DFT results

According to PET-MAD corrected by r2SCAN, by classical dynamics, NaCoTiO4 [Pmmn] (element: Na, temperature: 600, vacancies: 2) has a log₁₀ D*(Na) (value or upper bound, 600 K, 2% Na vacancies, MD with a DFT-corrected MLIP) of -5.03 cm²/s, a log Na-ion conductivity (or upper bound) at 600 K with 2% Na vacancies of -0.02 log₁₀ of S/cm and a Na diffusion activation energy Ea (2% of Na sites vacant, MD with a DFT-corrected MLIP) of 0.18 eV.
According to PET-MAD corrected by r2SCAN, by classical dynamics, sodium tetrathiotantalate [P-421c] (element: Na, temperature: 600, vacancies: 2) has a log₁₀ D*(Na) (value or upper bound, 600 K, 2% Na vacancies, MD with a DFT-corrected MLIP) of -5.53 cm²/s, a log Na-ion conductivity (or upper bound) at 600 K with 2% Na vacancies of -0.44 log₁₀ of S/cm and a Na diffusion activation energy Ea (2% of Na sites vacant, MD with a DFT-corrected MLIP) of 0.08 eV.
According to PET-MAD corrected by r2SCAN, by classical dynamics, Na9W3SbS16 [P-4] (element: Na, temperature: 600, vacancies: 2) has a log₁₀ D*(Na) (value or upper bound, 600 K, 2% Na vacancies, MD with a DFT-corrected MLIP) of -4.63 cm²/s, a log Na-ion conductivity (or upper bound) at 600 K with 2% Na vacancies of 0.20 log₁₀ of S/cm and a Na diffusion activation energy Ea (2% of Na sites vacant, MD with a DFT-corrected MLIP) of 0.12 eV.
At the PET-OMat corrected by r2SCAN, by classical dynamics level, NaCrTiO4 [P21/c] (remark: an upper limit) shows a log₁₀ D*(Na) (value or upper bound, 600 K, 2% Na vacancies, MD with a DFT-corrected MLIP) of -7.83 cm²/s and a log Na-ion conductivity (or upper bound) at 600 K with 2% Na vacancies of -3.21 log₁₀ of S/cm.